DFT results

tetragonal copper indium ditelluride (CuInTe2) (I-42d), Ta at the In position, 1 in every 8 substituted; HSE06; substitution energy E_sub 2.11 eV